compound & space group & theory & colour CIELAB (L*) & colour CIELAB (a*) & colour CIELAB (b*) & colour CIELAB (C*) \\
\hline
AuSc3N2 & P63/mmc & DFT (r2SCAN) & 69 & 5 & 28 & 28 \\
tetragonal Pt$_{2}$LaP$_{2}$ & P4/nmm, No. 129 & DFT (r2SCAN) & 71 & 2 & 0.00 & 2 \\
tetragonal Ir$_{4}$ZrSc$_{5}$ & P4/mmm, No. 123 & DFT (r2SCAN) & 78 & 0.00 & 13 & 13 \\
monoclinic AlGaY & C2/m, No. 12 & DFT (r2SCAN) & 78 & -4 & -1 & 4 \\
ZrCrB2 & Amm2 & DFT (r2SCAN) & 79 & -1 & 7 & 7 \\
rhombohedral CuPt$_{8}$Ba$_{3}$ & R3m, No. 160 & DFT (r2SCAN) & 79 & -1 & 8 & 8 \\
Y5Pd2As & I4/mcm & DFT (r2SCAN) & 76 & -2 & 22 & 22 \\
Ba2AlNpS6 & Fm-3m & DFT (r2SCAN) & 56 & -6 & -1 & 6 \\
CaLa2Sc & P4/mmm & DFT (r2SCAN) & 82 & 3 & 2 & 4 \\
monoclinic Y$_{6}$As$_{2}$PTe$_{3}$ & C2/m, No. 12 & r2SCAN+rVV10 & 58 & -1 & -5 & 5 \\
orthorhombic SnBa$_{3}$O & Imma, No. 74 & r2SCAN+rVV10 & 69 & -1 & 7 & 7 \\
hexagonal Pt$_{2}$PdMg$_{3}$Y$_{3}$ & P$\bar{6}$2m, No. 189 & DFT (r2SCAN) & 81 & -6 & 8 & 10 \\
CaSc2Pd4Ge4 & Immm & DFT (r2SCAN) & 75 & -2 & 0.00 & 2 \\
orthorhombic IrTi$_{3}$O & Cmcm, No. 63 & DFT (r2SCAN) & 77 & 0.00 & 3 & 3 \\
MgTiPtCu & F-43m & DFT (r2SCAN) & 79 & -7 & 19 & 20 \\
Zr2B & C2/m & DFT (r2SCAN) & 80 & 0.00 & 6 & 6 \\
orthorhombic Al$_{11}$Zr$_{4}$Si & Pmmm, No. 47 & DFT (r2SCAN) & 81 & -1 & 4 & 4 \\
orthorhombic Au$_{6}$Pd$_{5}$Mg & Cmmm, No. 65 & DFT (r2SCAN) & 79 & 2 & 4 & 5 \\
ScFe4Ru & F-43m & DFT (r2SCAN) & 82 & 4 & 6 & 7 \\
Ag3Zn2Al2 & P-1 & DFT (r2SCAN) & 90 & -1 & 0.00 & 1 \\
tetragonal Ir$_{2}$MnTi & P4/mmm, No. 123 & DFT (r2SCAN) & 81 & -1 & -1 & 1 \\
Ca2Au3Zn6 & P-62m & DFT (r2SCAN) & 89 & 1 & 2 & 3 \\
La6In2CO & Fm-3m & DFT (r2SCAN) & 77 & 4 & 3 & 5 \\
orthorhombic Zr$_{4}$GeN$_{2}$ & Cmcm, No. 63 & DFT (r2SCAN) & 76 & 0.00 & 9 & 9 \\